At the GGA-PBEsol level, the InSnI3 (1 1 0) surface in C2/m, #12 (17.2 Å slab) shows a VBM depth below vacuum of 5.3 eV.
At the HSE level, the Fr2Ni3S4 (1 1 0) surface in Fmmm, #69 (7.6 Å slab) shows a VBM depth below vacuum of 3.4 eV.
According to HSE, the FrTl2Cl3 (1 0 0) surface in I4/mmm, #139 (9.4 Å slab) has a VBM depth below vacuum of 5.9 eV.
At the HSE level, the ordered In0.2Ga0.4Al0.4N (1 1 0) surface in I4mm, #107 (6.4 Å slab) shows a VBM depth below vacuum of 4.8 eV.
According to optB88-vdW, the CaIn2Ge2 (11-20) surface in P-3m1, #164 (4.4 Å slab) has a VBM depth below vacuum of 4.3 eV.
According to HSE, the Mg2TaN3 (1 0 0) surface in Cmc21, #36 (10.1 Å slab) has a VBM depth below vacuum of 5.4 eV.
According to r²SCAN+D3(BJ), a two-dimensional crystal of ordered Hf0.5Zr0.5S1.25Te0.75 in Pm, #6 (1 ML) has a VBM depth below vacuum of 5.1 eV.
According to LDA, a two-dimensional crystal of orthorhombic Sb2S3 (2L) has a VBM depth below vacuum of 5.4 eV.
According to r²SCAN+D3(BJ), a two-dimensional crystal of SnZnS2 in Cm, #8 (3L) (remark: doubtful) has a VBM depth below vacuum of 6.1 eV.
According to GGA-PBEsol, a (110)-cut slab of CsH2N (approximately 10 Å thick, indexed in the unit cell of the ordered structure) has a VBM depth below vacuum of 2.8 eV.
According to HSE, a two-dimensional crystal of AcTlI has a VBM depth below vacuum of 4.1 eV.
According to GGA-PBEsol, the ordered Ga0.5Al0.5P0.75As0.25 (11-20) surface in P3m1, #156 (5.8 Å slab) has a VBM depth below vacuum of 5.6 eV.